Formula  Space group  Theory  Result
Sc2Cu2Zn  Immm  DFT (r2SCAN)  colour CIELAB (L*) 80; colour CIELAB (a*) 2; colour CIELAB (b*) 12; colour CIELAB (C*) 12
Cs2UF8  Imm2, no. 44  DFT (r2SCAN)  mean Bader charge (Cs) 0.95 e; mean Bader charge (U) 3.37 e; mean Bader charge (F) -0.66 e
Y3O3Se  R-3, no. 148  r2SCAN+SOC  valence spin splitting 0.00 meV; valence spin splitting coefficient α 0.00 eV Å; conduction spin splitting 0.00 meV; conduction spin splitting coefficient α 0.00 eV Å
Rb2HfSeS2  Cmcm, no. 63  r2SCAN+rVV10  quadrupole coupling size (S) 0.372 MHz; highest NQR line (S) 0.194 MHz
TaV3C2  Imma, no. 74  DFT (r2SCAN)  field gradient Vzz (Ta) 31.1 ×10²¹ V/m²; field gradient's asymmetry (Ta) 0.95; quadrupole coupling size (Ta) 2386 MHz; highest NQR line (Ta) 462 MHz
Sc2PtAs  Amm2, no. 38  DFT (r2SCAN)  nearest neighbours (Sc–Pt) 2.68 Å; nearest neighbours (Pt–As) 2.71 Å
Ca2CuZn7  P-4m2, no. 115  DFT (r2SCAN)  interband ε2 (0.5 eV) 78; interband ε2 (0.75 eV) 43; interband ε2 (1 eV) 22; interband ε2 (1.25 eV) 16; interband ε2 (1.5 eV) 18; interband ε2 (2 eV) 7.9
Ba2IrPtGe  P4/nmm, no. 129  DFT (r2SCAN)  field gradient Vzz (Ge) -1.75 ×10²¹ V/m²; field gradient's asymmetry (Ge) 0.00; quadrupole coupling size (Ge) 8.31 MHz; highest NQR line (Ge) 1.38 MHz
Ag3O2(CO3)2  P21/c, no. 14  DFT (r2SCAN)  hole mass (along b) 1.5 m_e; hole mass (at 17° from [101]) 3.2 m_e; hole mass (at 24° from [10−1]) 17 m_e
Pd6Au2Ga  P42/mnm, no. 136  DFT (r2SCAN)  unscreened plasma energy of free electrons 4.46 eV; least unscreened plasma energy over polarisations 3.81 eV; plasmonic quality −ε1/ε2 at 633 nm 0.42; sunlight absorbed by an opaque piece 35 %; daylight through a 10 nm film 27 %; width of hyperbolic range 0.00 eV
YAgSeS  Cmm2, no. 35  DFT (r2SCAN)  shear modulus 30.0 GPa; Young's modulus 78.0 GPa; Poisson ratio 0.30; density 5.51 g/cm³; hydrostatic bulk modulus 64.8 GPa; universal anisotropy index 0.25
SrY4Se6  Cmcm, no. 63  r2SCAN+rVV10  energy of formation -2.19 eV/atom